Computed values

- ThFe2Ge2 (space group I4/mmm): DFT (r2SCAN) epitaxial strain on iron (001) at the optimal symmetry-conserving lattice match 0.0 %, minimal coincident interface area (MCIA) with Fe(001) at 2% tolerance 16 Å², misfit strain for the best simple lattice match to Fe(001) 0.0 %
- tetragonal MnLaSiF (space group P4/nmm, #129): DFT (r2SCAN) epitaxial strain on iron (001) at the optimal symmetry-conserving lattice match 0.1 %, minimal coincident interface area (MCIA) with Fe(001) at 2% tolerance 16 Å², misfit strain ε on Fe(001) (optimal simple match with symmetry preserved) 0.1 %, misfit strain for the best simple lattice match to Fe(001) 0.1 %
- Mg2NiCo2Se5 (space group P-4m2): DFT (r2SCAN) epitaxial strain on iron (001) at the optimal symmetry-conserving lattice match 0.7 %, minimal coincident interface area (MCIA) with Fe(001) at 2% tolerance 16 Å², misfit strain for the best simple lattice match to Fe(001) 0.7 %
- NdCrAsO (space group P4/nmm): DFT (r2SCAN) epitaxial strain on iron (001) at the optimal symmetry-conserving lattice match 0.6 %, minimal coincident interface area (MCIA) with Fe(001) at 2% tolerance 16 Å², misfit strain ε on Fe(001) (optimal simple match with symmetry preserved) 0.6 %, misfit strain for the best simple lattice match to Fe(001) 0.6 %
- BaCoO2 (space group I-42d): DFT (r2SCAN) epitaxial strain on iron (001) at the optimal symmetry-conserving lattice match 4.1 %, minimal coincident interface area (MCIA) with Fe(001) at 2% tolerance 74 Å², misfit strain ε on Fe(001) (optimal simple match with symmetry preserved) 4.1 %, misfit strain for the best simple lattice match to Fe(001) 4.1 %
- KMnTe2 (space group I-4m2): DFT (r2SCAN) epitaxial strain on iron (001) at the optimal symmetry-conserving lattice match 5.1 %, minimal coincident interface area (MCIA) with Fe(001) at 2% tolerance 74 Å², misfit strain for the best simple lattice match to Fe(001) 5.1 %
- tetragonal Fe2Ba3O5F2 (space group I4/mmm, #139): DFT (r2SCAN) epitaxial strain on iron (001) at the optimal symmetry-conserving lattice match 2.6 %, minimal coincident interface area (MCIA) with Fe(001) at 2% tolerance 140 Å², misfit strain ε on Fe(001) (optimal simple match with symmetry preserved) 2.6 %, misfit strain for the best simple lattice match to Fe(001) 2.6 %